rutile GeO2, complex of an arsenic atom occupying a germanium lattice site and a germanium vacancy, charge -2, spin 1/2, about C1 symmetry, nucleus: Ge with 6 O at 1.74 to 1.97 Å, 1.91 Å from the atom with the most spin
functional: PBEsol on HSE06 geometries
remark: the isotropic part lacks core polarization
isotropic ⁷³Ge hyperfine coupling a: 11.8 MHz
axial ⁷³Ge hyperfine coupling b (A∥ = a + 2b): 0.22 MHz

zincblende Si0.5Ge0.5, complex of a fluorine interstitial and an oxygen interstitial, an ordered alloy, charge 0, spin 1/2, about Cs symmetry, nucleus: Ge with 3 Si at 2.38 to 2.40 Å and 1 O at 2.61 Å, with the most spin
functional: hybrid DFT (HSE06)
remark: this charge is never the stable one; sensitive to the k-mesh; the isotropic part lacks core polarization
isotropic ⁷³Ge hyperfine coupling a: -72.4 MHz
axial ⁷³Ge hyperfine coupling b (A∥ = a + 2b): -20.3 MHz

diamond-cubic Ge, platinum at a substitutional site, at the measured lattice, charge -1, spin 1/2, about Cs symmetry, nucleus: Ge with 4 Ge at 2.44 to 2.45 Å, 4.02 Å from the atom with the most spin, mean of 2 alike
functional: PBEsol on HSE06 geometries
remark: not a gapped ground state in this method; sensitive to the k-mesh; rough, as it's sensitive to the k-mesh; the isotropic part lacks core polarization
isotropic ⁷³Ge hyperfine coupling a: -10.9 MHz
axial ⁷³Ge hyperfine coupling b (A∥ = a + 2b): -1.03 MHz